Calculated properties

According to PBE, the (11-20) surface of WMoN2 in P3m1 (7.4 Å film) has an E_surf of 1.25 J m-2.
At the PBE level, the (110) face of chalcopyrite CuInSe2 in I-42d (6.1 Å film) (remark: doubtful: it includes the strain energy of another functional's geometry) shows an E_surf of 0.38 J m-2.
At the LDA (VWN) level, the (0001) surface of 4H-Ag in P63/mmc (11.8 Å film) (remark: doubtful: it includes the strain energy of another functional's geometry) shows an E_surf of 1.14 J m-2. When Ag (Fm-3m) is measured, the mean surface energy is 1.12 J/m² (solid at melting point).
According to Tersoff (force field), the (100) face of orthorhombic Si2C in Imm2 (4.8 Å film) has an E_surf of 1.70 J m-2.